Calculated properties

Within r2SCAN+rVV10, Pb$_\text{Ag}$ in triclinic LaAu$_{10}$Ag$_{2}$ (P$\bar{1}$) (on 1 of 4 sublattice sites) is found to have a D(E) averaged from about 0.4 eV below to about 0.4 eV above E$_{F}$ of 0.326 states/eV per atom.

A (010) surface slab of FrLi$_{2}$As (~14 Å thick, indexed on the ordered crystal's axes, outermost Li replaced by In) was studied in PBEsol, where its CBM depth below vacuum equals 3.30 eV.

Within r2SCAN, rhombohedral RbKPb$_{2}$I$_{6}$ (R3) is found to have an a of 8.691 Å and a length of lattice vector c of 21.95 Å.

Within PBEsol, As$_\text{Si}$ in orthorhombic Ge$_{8}$SiC (Imm2) (on 1 of 5 sublattice sites) is found to have a D(E) averaged from about 0.4 eV below to about 0.4 eV above E$_{F}$ of 0.130 states/eV per atom.